DFT results

1. InTeI (P21/c): r2SCAN+rVV10 mean Bader atomic volume of indium 23.0 Å3, mean Bader atomic volume of tellurium 42.5 Å3, mean Bader atomic volume of iodine 51.4 Å3